Task: estimate the r2SCAN result for IrBa2O4 in I41/acd (at 300 K).
Answer: frequency ω at which the normalized cumulative κL of 100 nm grains reaches 50% 63 1/cm and frequency ω at which the normalized cumulative κL of 100 nm grains reaches 90% 325 1/cm

Q: What does r2SCAN+rVV10 give for CrP2S6 in R3 (at 600 K)?
A: The frequency ω at which the normalized cumulative κL of 100 nm grains reaches 50% is 64 1/cm and the frequency ω at which the normalized cumulative κL of 100 nm grains reaches 90% is 144 1/cm.